ordered Hg₀.₂Zn₀.₈Se₀.₂Te₀.₈ (space group #160), Sb_Hg, 1 in 4
functional: HSE
calculated largest E_g near the Fermi energy: 0.765 eV
calculated gap between the highest occupied and lowest unoccupied levels: 0.000 eV

Ca₂Ir₂Al₃ (space group #12), Ir_Al× (next to 3 Al and 3 Ir), 28-atom cell
functional: HSE
density of states within about 0.4 eV of the Fermi energy: 0.395 states/eV per atom

VCo₃Ni₄ (100) surface (space group #139), 3.4 Å film
functional: PBEsol+SOC
remark: doubtful: it includes the strain energy of another functional's geometry
surface energy: 2.81 J m-2

Pt5NiCu6 (space group Immm), neutral Cu vacancy (next to 4 Cu, 1 Ni and 7 Pt), 36-atom cell, from the pure elements
functional: r²SCAN
energy of formation: 1.22 eV

zinc-blende GaSb (space group #216), Ga_Sb×, 32-atom cell, Sb-rich
functional: r²SCAN
energy of formation: 1.87 eV

IrNiSe₄ (space group #12), Te_Se (next to 2 Ir and 1 Ni), 1 in 24
functional: r2SCAN+D3(BJ)
density of states within about 0.4 eV of the Fermi energy: 0.409 states/eV per atom

SrPb₂Te₃ (space group #12)
functional: MACE-MPA-0 (machine-learned potential)
atomic volume: 36.5 Å3/atom

InAlGaN3 (space group Pmn21)
functional: r²SCAN
atomic volume: 12.3 Å3/atom

ScSb3Se4Te2 (space group Pm)
functional: r2SCAN+D3(BJ)
E_form: -0.65 eV/atom

Hf₂ZrVS₈ (space group #10), N_S (next to 2 Hf and 1 V), 1 in 16
functional: rVV10
density of states within about 0.4 eV of the Fermi energy: 0.182 states/eV per atom
spin polarization near E_F: 66.98 %
net magnetic moment of the simulation cell (spin only): 1 μ_B
maximum local spin moment: 0.895 μ_B

AuAgSn2 (space group P21/m)
functional: PET-OMat-S (machine-learned potential)
bulk modulus B_0: 65 GPa

Zr₂Co₁₂P₇ (space group #174)
functional: r²SCAN
lattice parameter a: 8.838 Å
cell length c: 3.545 Å

ordered Hf₀.₅Zr₀.₅SSe (space group #12), isolated sheet, 3 layers
functional: r2SCAN+D3(BJ)
ionization potential: 6.20 eV

Y4ScSe4 (space group I4/m), (110) surface, 6.2 Å film
functional: GGA-PBEsol
surface energy: 0.86 J m-2

Pt₂NiCu₉ (space group #164)
functional: EAM (force field)
lowest ω_opt(Γ) (< 0 if imaginary): 70.84 cm⁻¹

Mo₅Ag (110) surface (space group #12), 7.7 Å film
functional: EAM (force field)
surface energy: 2.28 J m-2

enargite Cu₃AsS₄, In_Cu (site 2 of 2), 1 in 12
functional: GGA-PBEsol
lattice parameter a: 7.476 Å
unit-cell edge length b: 6.411 Å
cell length c: 6.160 Å
doped-site bond distance d_avg, averaged over the 4 nearest neighbours: 2.471 Å
ΔV/V (per-atom volumes): 4.247 %

ordered In₀.₅Ga₀.₅Se₀.₇₅S₀.₂₅ (space group #42)
functional: GGA-PBEsol
E_form: -0.48 eV/atom

La₂NiPtO₆ (space group #12)
functional: HSE
remark: not the ground state
calculated largest E_g near the Fermi energy: 3.417 eV
calculated gap between the highest occupied and lowest unoccupied levels: 3.417 eV
maximum local spin moment: 1.725 μ_B

Sc₅GaTe₄ (100) surface (space group #87), 9.1 Å film
functional: GGA-PBEsol
calculated energy gap: 0.00 eV

Fe₂CoNi (11-20) surface (space group #160), 4.9 Å film
functional: r2SCAN+rVV10
remark: doubtful: the cells may differ in a second way, such as a distortion that only some of them made, so their differences needn't come from the stated change
density of states within about 0.2 eV of the Fermi energy: 0.670 states/eV per atom
spin polarization near E_F: -51.62 %

Hf₄Zr₂CN₅ (010) surface (space group #12), 14.5 Å film
functional: r²SCAN
WF: 3.04 eV

Au₅InGe (space group #123), Sn_In, 1 in 4
functional: r2SCAN+SOC
remark: doubtful: it includes the strain energy of another functional's geometry
substitution energy E_sub: 0.61 eV

Sr2PdAg3Zn4 (space group P-4m2), Hg substituting for Zn (site 1 of 3), 25% Hg
functional: r²SCAN
remark: doubtful: a reported test of magnetic order or of stability may not show what is said of it
doped-site bond distance d_avg, averaged over the 4 nearest neighbours: 2.762 Å